Calculations on Y substituting for Ta (YTa) in 1T-TaS2 [No. 164] (1-in-9 replacement) with MACE-MPA-0 (machine-learned potential) (remark: doubtful: it includes the strain energy of another functional's geometry) yield a substitutional energy of -1.27 eV.

Calculations on In substituting for Ag (InAg) (6-fold site) in YAg5 [No. 216] (1-in-20 replacement) with MS1 (remark: doubtful: it includes the strain energy of another functional's geometry) yield a substitutional energy of -0.42 eV.